DFT results

BaRuRhP2 (I-4m2) by BEEF-vdW -> theoretical Eg 0.0 eV
BiNbO4 (C2/c) by DFT-PBEsol -> directionally averaged hole effective mass (harmonic mean) 0.690 m0, polycrystalline shear modulus in the Voigt-Reuss-Hill approximation 55.83 GPa, VRH Young's modulus 148.4 GPa, ν_VRH 0.329, longitudinal wave speed cL in a polycrystal 5.307 km s⁻¹